Computed values

## bixbyite indium(III) oxide (space group Ia3̄), F–Mg complex (Fᵢ–Mg_In), charge -1, spin 1/2, on the In site with 6 O at a mean 2.18 Å, about C1 symmetry, nucleus: In with 6 O at 2.13 to 2.26 Å, 2.26 Å from the atom with the most spin
PBEsol on HSE06 geometries results
remark: a lower, rearranged state exists
¹¹⁵In nuclear quadrupole coupling constant: 95.6 MHz
spin-up minus spin-down electron count in the atom's Voronoi cell: -0.004 electrons

## rutile SnO2 (space group P42/mnm), Ga on Sn's site next to In on Sn's site, charge -1, spin 1/2, about Cs symmetry, nucleus: In with 6 O at 2.11 to 2.28 Å, part of the defect, 2.28 Å from the atom with the most spin
PBEsol on HSE06 geometries results
¹¹⁵In nuclear quadrupole coupling constant: 131 MHz
spin-up minus spin-down electron count in the atom's Voronoi cell: -0.004 electrons

## gallium(III) nitride, vacancy–In complex (v_N–In_Ga), charge 0, spin 1/2, about Cs symmetry, nucleus: In with 3 N at 2.15 to 2.20 Å, part of the defect, 2.86 Å from the atom with the most spin
r2SCAN on HSE06 geometries results
¹¹⁵In nuclear quadrupole coupling constant: -39.7 MHz
spin-up minus spin-down electron count in the atom's Voronoi cell: 0.070 electrons

## InGaZnO4 (space group P2/m), Mg on Zn's site next to W on In's site, Ga and Zn ordered in rows, charge +2, spin 1/2, on the In site with 6 O at a mean 2.19 Å, about C1 symmetry, nucleus: In with 6 O at 2.13 to 2.29 Å, 3.35 Å from the atom with the most spin, mean of 2 alike
HSE06 results
remark: sensitive to the k-mesh
¹¹⁵In nuclear quadrupole coupling constant: 166 MHz
EFG asymmetry parameter η: 0.44
spin-up minus spin-down electron count in the atom's Voronoi cell: 0.016 electrons
PAW-sphere s spin population of the atom: 0.013 electrons
site-projected net spin of p character (PAW sphere): 0.005 electrons
atomic d spin population ρd (PAW sphere): 0.001 electrons

## monoclinic hafnia, Li–In complex (Liᵢ–In_Hf), charge +1, spin 1/2, about C1 symmetry, nucleus: In with 7 O at 2.11 to 2.46 Å and 1 Li at 2.36 Å, part of the defect, 4.44 Å from the atom with the most spin
DD-PBE0 on HSE06 geometries results
¹¹⁵In nuclear quadrupole coupling constant: 179 MHz
spin-up minus spin-down electron count in the atom's Voronoi cell: 0.004 electrons